Simulation summary

SnGe3 [Pmm2], (110) surface, 10.6 Å film, hydrogen-capped
functional: HSE12s
calculated bandgap: 1.36 eV

Ti2TaCo7Pt2 [P2/m, No. 10], Rh-for-Co substitution (next to 8 Co, 2 Ta and 2 Ti), sublattice concentration 1/14
functional: SevenNet-l3i5 (machine-learned potential)
energy of substitution: -0.30 eV

Co2NiAg [P4/mmm, No. 123], Al-for-Ni substitution, sublattice concentration 1/8
functional: r2SCAN meta-GGA
remark: doubtful
energy of substitution: -1.04 eV

GeS2 [P42/nmc, No. 137], Br-for-S substitution, sublattice concentration 1/16
functional: HSE06+D3(BJ)
energy of substitution: 1.43 eV

V3SnSe8 [P-3m1, No. 164]
functional: rev-vdW-DF2
remark: doubtful: the cell and its end members may not have kept one structure
ΔH_mix relative to SnSe2 (P-3m1) and VSe2 (P-3m1): 93.57 meV/atom

CoCu2Al2 [I4mm, No. 107], (110) surface, 4.2-Å-thick slab
functional: r2SCAN meta-GGA
density of states within about 0.2 eV of the Fermi energy: 0.342 states/eV per atom
spin polarisation in the vicinity of the Fermi level: -1.00 %
maximum site-projected spin moment: 1.677 Bohr magnetons

MgNi2IrO6 [R3, No. 146], neutral Ar interstitial, 40-atom host supercell
functional: DFT (PBEsol)
remark: doubtful: the moment doesn't fit the electron count, so bands are partly filled on this k-mesh
density of states within about 0.4 eV of the Fermi energy: 0.556 states/eV per atom
spin polarisation in the vicinity of the Fermi level: 16.08 %
M_tot per cell: 4.881 Bohr magnetons
maximum site-projected spin moment: 0.817 Bohr magnetons

YHBrI [R3m, No. 160]
functional: r²SCAN+D3(BJ)
lattice parameter a: 3.904 Å
c-axis length: 22.15 Å

Cd4ZnSe5 [R3m, No. 160]
functional: optPBE-vdW
calculated bandgap: 0.52 eV

LaY2In6 [P6/mmm, No. 191]
functional: PET-OMAD-S (machine-learned potential)
single-crystal elastic constant C44: 43.00 GPa
Poisson's ratio (Hill): 0.306
longitudinal wave velocity of the polycrystalline aggregate: 3.488 km s⁻¹
transverse elastic wave velocity in the polycrystal: 1.843 km s⁻¹
ΘD (elastic): 209.4 K

Pd2NiAu [P4/mmm, No. 123], Li-for-Au substitution, sublattice concentration 1/8
functional: MACE-MPA-0 (machine-learned potential)
energy of substitution: -0.99 eV

Nb5Si3 [P63/mcm, No. 193]
functional: HSE06 hybrid DFT
density of states within about 0.4 eV of the Fermi energy: 0.506 states/eV per atom

ReOF2, Mn-for-Re substitution in a sheet, sublattice concentration 1/8
functional: r²SCAN+rVV10
remark: doubtful
E_vac − E_CBM: 7.12 eV

SnPtS2Te2 [Pm, No. 6], neutral native Te interstitial, relative to the pure elements, supercell of 24 atoms
functional: r²SCAN+rVV10+SOC
remark: doubtful: it includes the strain energy of another functional's geometry
defect formation enthalpy ΔHf: 2.30 eV

Pd3Sn [I4/mmm, No. 139], (100) surface, 8.1-Å-thick slab
functional: SOGGA
electron work function: 4.63 eV

NbV2 [Fd-3m, No. 227], neutral H interstitial, 24-atom host supercell
functional: r2SCAN meta-GGA
density of states within about 0.4 eV of the Fermi energy: 1.177 states/eV per atom